{"formula": "Fe2 Mn3 Pt1", "sg": "P3m1", "xc": "PET-OMat-S (machine-learned potential)", "remark": "not the ground state", "elastic constant C44 [GPa]": 92.80, "Poisson's ratio (Hill)": 0.187, "longitudinal acoustic velocity (polycrystalline average) [km/s]": 5.046, "shear sound speed (polycrystalline) [km/s]": 3.131, "θD from the mean sound velocity [K]": 450.9}
{"formula": "Sc4Pd4Cu4Ga2AlIn", "sg": "I-42m", "xc": "PET-OMAD-S (machine-learned potential)", "elastic constant C44 [GPa]": 54.03, "Poisson's ratio (Hill)": 0.360, "longitudinal acoustic velocity (polycrystalline average) [km/s]": 4.642, "shear sound speed (polycrystalline) [km/s]": 2.169, "θD from the mean sound velocity [K]": 292.0}
{"formula": "NbVO5", "sg": "P4/nmm", "xc": "PET-MAD-S 1.6 (machine-learned potential)", "elastic constant C44 [GPa]": 41.59, "Poisson's ratio (Hill)": 0.252, "longitudinal acoustic velocity (polycrystalline average) [km/s]": 5.865, "shear sound speed (polycrystalline) [km/s]": 3.376, "θD from the mean sound velocity [K]": 468.3}
{"formula": "Ga3 Ge2 Nb1 O14 Sr3", "sg": "P321", "xc": "MACE-MPA-0 (machine-learned potential)", "elastic constant C44 [GPa]": 43.24, "Poisson's ratio (Hill)": 0.299, "longitudinal acoustic velocity (polycrystalline average) [km/s]": 5.402, "shear sound speed (polycrystalline) [km/s]": 2.891, "θD from the mean sound velocity [K]": 397.6}
{"formula": "Ba1 Pt2 Si2 Sr1", "sg": "P-6m2", "xc": "PET-OMAD-S (machine-learned potential)", "elastic constant C44 [GPa]": 24.20, "Poisson's ratio (Hill)": 0.364, "longitudinal acoustic velocity (polycrystalline average) [km/s]": 3.707, "shear sound speed (polycrystalline) [km/s]": 1.712, "θD from the mean sound velocity [K]": 199.8}
{"formula": "Al5 Nb1 W2", "sg": "I4/mmm", "xc": "PET-OMAD-S (machine-learned potential)", "elastic constant C44 [GPa]": 83.28, "Poisson's ratio (Hill)": 0.329}
{"formula": "CeReIn5", "sg": "P4/mmm", "xc": "MACE-MPA-0 (machine-learned potential)", "elastic constant C44 [GPa]": 55.65, "Poisson's ratio (Hill)": 0.251, "longitudinal acoustic velocity (polycrystalline average) [km/s]": 3.835, "shear sound speed (polycrystalline) [km/s]": 2.212, "θD from the mean sound velocity [K]": 252.2}
{"formula": "C4 Mo1 Zr3", "sg": "I4/mmm", "xc": "PET-OMAD-S (machine-learned potential)", "elastic constant C44 [GPa]": 123.5, "Poisson's ratio (Hill)": 0.235, "longitudinal acoustic velocity (polycrystalline average) [km/s]": 7.826, "shear sound speed (polycrystalline) [km/s]": 4.607, "θD from the mean sound velocity [K]": 665.0}
{"formula": "Co4 Pd3 Pt1", "sg": "R3m", "xc": "MACE-MPA-0 (machine-learned potential)", "elastic constant C44 [GPa]": 65.07, "Poisson's ratio (Hill)": 0.319, "longitudinal acoustic velocity (polycrystalline average) [km/s]": 5.020, "shear sound speed (polycrystalline) [km/s]": 2.590, "θD from the mean sound velocity [K]": 362.8}
{"formula": "B2 PdIn", "xc": "HSE06 hybrid DFT", "elastic constant C44 [GPa]": 56.61, "Poisson's ratio (Hill)": 0.369, "longitudinal acoustic velocity (polycrystalline average) [km/s]": 4.105, "shear sound speed (polycrystalline) [km/s]": 1.871, "θD from the mean sound velocity [K]": 241.8}
{"formula": "ordered Cd₀.₂₅Zn₀.₇₅Se", "sg": "I-42m", "xc": "PET-OMat-S (machine-learned potential)", "elastic constant C44 [GPa]": 32.83, "Poisson's ratio (Hill)": 0.300, "longitudinal acoustic velocity (polycrystalline average) [km/s]": 4.050, "shear sound speed (polycrystalline) [km/s]": 2.166, "θD from the mean sound velocity [K]": 246.1}
{"formula": "Fr2 Li1 Na1 Se2", "sg": "P-4m2", "xc": "PET-MAD-S 1.6 (machine-learned potential)", "elastic constant C44 [GPa]": 7.87, "Poisson's ratio (Hill)": 0.321, "longitudinal acoustic velocity (polycrystalline average) [km/s]": 2.323, "shear sound speed (polycrystalline) [km/s]": 1.193, "θD from the mean sound velocity [K]": 124.4}
{"formula": "C1 Nb1 Ti1", "sg": "R3m", "xc": "SevenNet-l3i5 (machine-learned potential)", "elastic constant C44 [GPa]": 55.36, "Poisson's ratio (Hill)": 0.304, "longitudinal acoustic velocity (polycrystalline average) [km/s]": 5.907, "shear sound speed (polycrystalline) [km/s]": 3.134, "θD from the mean sound velocity [K]": 434.6}
{"formula": "Cd1 O1", "sg": "Fm-3m", "xc": "LDA+U", "elastic constant C44 [GPa]": 47.25, "Poisson's ratio (Hill)": 0.358, "longitudinal acoustic velocity (polycrystalline average) [km/s]": 5.235, "shear sound speed (polycrystalline) [km/s]": 2.461, "θD from the mean sound velocity [K]": 354.3, "observed": "Debye temperature = 255 K (NaCl structure, diffraction, neutral-atom scattering factors, X-ray Debye-Waller factors)"}
{"formula": "Ca4 O5 Zn1", "sg": "I4", "xc": "rigid-ion Morse (force field)", "elastic constant C44 [GPa]": 50.54, "Poisson's ratio (Hill)": 0.261, "longitudinal acoustic velocity (polycrystalline average) [km/s]": 7.268, "shear sound speed (polycrystalline) [km/s]": 4.131, "θD from the mean sound velocity [K]": 583.8}
{"formula": "CdRhCl6", "sg": "R-3", "xc": "SevenNet-0 (machine-learned potential)", "elastic constant C44 [GPa]": 7.31, "Poisson's ratio (Hill)": 0.335, "longitudinal acoustic velocity (polycrystalline average) [km/s]": 3.039, "shear sound speed (polycrystalline) [km/s]": 1.514, "θD from the mean sound velocity [K]": 175.0}
{"formula": "ScNi2Zn", "sg": "P4/mmm", "xc": "PET-OMat-S (machine-learned potential)", "elastic constant C44 [GPa]": 61.66, "Poisson's ratio (Hill)": 0.326}
{"formula": "Mn2 N1", "sg": "P6₃/mmc", "xc": "PET-OMat-S (machine-learned potential)", "elastic constant C44 [GPa]": 162.2, "Poisson's ratio (Hill)": 0.270, "longitudinal acoustic velocity (polycrystalline average) [km/s]": 8.758, "shear sound speed (polycrystalline) [km/s]": 4.914, "θD from the mean sound velocity [K]": 789.6}
{"formula": "B1 W1", "sg": "I4₁/amd", "case": "on the lattice of MnB", "xc": "PET-OMat-S (machine-learned potential)", "elastic constant C44 [GPa]": 418.1, "Poisson's ratio (Hill)": 0.299, "longitudinal acoustic velocity (polycrystalline average) [km/s]": 8.337, "shear sound speed (polycrystalline) [km/s]": 4.466, "θD from the mean sound velocity [K]": 733.0}
{"formula": "Ca2MgHgBi4", "sg": "I-4m2", "xc": "MACE-MPA-0 (machine-learned potential)", "elastic constant C44 [GPa]": 7.41, "Poisson's ratio (Hill)": 0.351, "longitudinal acoustic velocity (polycrystalline average) [km/s]": 2.524, "shear sound speed (polycrystalline) [km/s]": 1.209, "θD from the mean sound velocity [K]": 130.1}
{"formula": "Hg2 S1 Te4 Zn3", "sg": "R3m", "xc": "PET-MAD-S 1.6 (machine-learned potential)", "elastic constant C44 [GPa]": 17.46, "Poisson's ratio (Hill)": 0.325, "longitudinal acoustic velocity (polycrystalline average) [km/s]": 3.298, "shear sound speed (polycrystalline) [km/s]": 1.681, "θD from the mean sound velocity [K]": 181.9}
{"formula": "Na3TaSe4", "sg": "I-42m", "xc": "PET-OMAD-S (machine-learned potential)", "elastic constant C44 [GPa]": 2.73, "Poisson's ratio (Hill)": 0.450, "longitudinal acoustic velocity (polycrystalline average) [km/s]": 2.467, "shear sound speed (polycrystalline) [km/s]": 0.747, "θD from the mean sound velocity [K]": 79.93}
{"formula": "B1 Ni2 Pd4 Ti2", "sg": "I4/mmm", "xc": "MACE-MPA-0 (machine-learned potential)", "remark": "doubtful: the cell is unstable against strain in DFT", "elastic constant C44 [GPa]": 23.66, "Poisson's ratio (Hill)": 0.394, "longitudinal acoustic velocity (polycrystalline average) [km/s]": 4.872, "shear sound speed (polycrystalline) [km/s]": 2.036, "θD from the mean sound velocity [K]": 287.6}
{"formula": "C4 Hf1 Si1 Ta2", "sg": "P3m1", "xc": "PET-MAD-S 1.6 (machine-learned potential)", "elastic constant C44 [GPa]": 87.14, "Poisson's ratio (Hill)": 0.305, "longitudinal acoustic velocity (polycrystalline average) [km/s]": 5.730, "shear sound speed (polycrystalline) [km/s]": 3.034, "θD from the mean sound velocity [K]": 423.2}